First-principles data

* Mg₄ZnO₅(100) surface [C2/m, monoclinic], t_film = 17.2 Å: rigid-ion Morse (force field) surface energy per unit area 2.87 J m-2
* InAlO₃(11-20) surface [R3m, rhombohedral], t_film = 9.7 Å: r²SCAN surface energy per unit area 1.47 J m-2
* lacunar spinel GaTa₄Se₈, Nb(Ta) defect, dopant: Nb, 6.25%: GGA-PBE (remark: doubtful: the cells may differ in a second way, such as a distortion that only some of them made, so their differences needn't come from the stated change) density of states within about 0.4 eV of the Fermi energy 0.363 states/eV per atom
* α-Ti, Mg(Ti) defect, dopant: Mg, 2.78%: r²SCAN density of states within about 0.4 eV of the Fermi energy 1.063 states/eV per atom